a 2-atom Nb cluster on W(110), lowest flat-lying form by r²SCAN+rVV10 -> shortest Nb-Nb distance within the cluster 2.60 Å, shortest distance to a surface W atom 2.56 Å, net Bader charge on the cluster 0.60 e, net Hirshfeld spin moment on the cluster 0.0 μB, adhesion energy against the free cluster frozen in this shape (positive if bound) 10.77 eV
4-atom Nb cluster on the Cu(111) surface, most stable 3D or vertical isomer by r²SCAN+rVV10 -> shortest Nb-Nb distance within the cluster 2.52 Å, shortest distance to a surface Cu atom 2.51 Å, net Bader charge on the cluster 1.33 e, net Hirshfeld spin moment on the cluster 0.0 μB, adhesion energy against the free cluster frozen in this shape (positive if bound) 7.76 eV